Calculated properties

r²SCAN run on SrAu3Sn3 [Pmmn] finished: intensity reflection coefficient at 450 nm = 66 %, intensity reflection coefficient at 550 nm = 63 %, intensity reflection coefficient at 633 nm = 64 %, intensity reflection coefficient at 650 nm = 65 %
r2SCAN+rVV10 run on La4IrNSe2 [P2/m] finished: plasma energy = 2.21 eV, Fermi-surface rms average of v_F = 2.93 ×10⁵ m/s, electrical resistivity times electron MFP = 32.6 ×10⁻¹⁶ Ω m², minimum plasma energy ħω_p = 1.90 eV, largest principal plasma frequency = 2.63 eV, ρλ along the most favorable axis = 25.6 ×10⁻¹⁶ Ω m²
r²SCAN run on BaAg2Zn [R3m] finished: C_abs/V of a small sphere in water (400–700 nm) = 37 μm²/μm³, C_abs/V of a small sphere in water (700–1350 nm) = 5.5 μm²/μm³
r2SCAN+rVV10 run on In3Ga2Bi2 [C2/m] finished: abs(C_Q) for Bi = 97.6 MHz, highest zero-field quadrupole resonance frequency of the Bi nuclei = 15.0 MHz
r2SCAN+rVV10 run on Rb2Pb2S3 [C2/c] finished: effective electron mass at 10° to the c direction = 0.31 m_e, electron mass in a direction 10° away from the perpendicular to the b–c plane = 0.85 m_e, electron effective mass along b = 1.5 m_e
r2SCAN+rVV10 shifted to the HSE06 gap run on CsKGeSe3 [C2/m] finished: long-wavelength index of refraction = 2.10, clamped-ion dielectric permittivity ε(∞) = 4.40, refractive index at 589 nm = 2.21, long-wavelength birefringence = 0.127, birefringence value (Δn) at λ = 589 nm = 0.147, direct-transition absorption onset at α = 1 × 10⁴ cm⁻¹ = 2.71 eV
r²SCAN run on NaNd(SO4)2 [P-1] finished: elastic stiffness constant C11 = 159 GPa, elastic stiffness constant C12 = 39.7 GPa, elastic stiffness constant C13 = 33.6 GPa, elastic stiffness constant C22 = 131 GPa, elastic stiffness constant C23 = 35.4 GPa, elastic stiffness constant C33 = 113 GPa
r2SCAN+rVV10 run on KLi2CuI4 [I-42m] finished: nearest-neighbour Cu–I distance = 2.60 Å, nearest-neighbour Li–I distance = 2.84 Å, nearest-neighbour K–I distance = 3.47 Å
r²SCAN run on Sr2Pd3Ge [R-3m] finished: intensity reflection coefficient at 450 nm = 50 %, intensity reflection coefficient at 550 nm = 55 %, intensity reflection coefficient at 633 nm = 61 %, intensity reflection coefficient at 650 nm = 61 %
r²SCAN run on MgGa3 [I4/mmm] finished: bulk modulus B_0 = 58 GPa
r²SCAN run on K4Mg3H10 [I4/mmm] finished: formation energy per atom = -0.4 eV per atom
r2SCAN+SOC run on Rb2NaScBr6 [Fm-3m] finished: split-off energy Δ_so = 0.26 eV, valence-band spin splitting = 0.00 meV, spin-splitting parameter α of the valence band = 0.00 eV Å, conduction-band spin-orbit splitting Δ_SO = 0.028 eV, conduction-band spin splitting = 0.00 meV
r²SCAN run on Ti2FeIrSb2 [R3m] finished: principal EFG component V_zz at the Fe site = -0.36 ×10²¹ V/m², η of the EFG at Fe = 0.00
r²SCAN run on SrY2Ag2Al7 [R-3m] finished: nearest-neighbour Ag–Al distance = 2.73 Å, shortest Al–Al distance = 2.74 Å, nearest-neighbour Y–Al distance = 3.21 Å, nearest-neighbour Sr–Ag distance = 3.24 Å
r²SCAN run on TaAu3 [Pmmn] finished: Ta 5d orbital occupancy per atom = 4.1, E_F-referenced center of mass of the occupied Ta 5d partial DOS = -3.11 eV, Au 5d orbital occupancy per atom = 9.6, E_F-referenced center of mass of the occupied Au 5d partial DOS = -5.43 eV
r²SCAN run on Ti2MoNi [P4/mmm] finished: density of electronic states at ε_F = 0.87 per eV per atom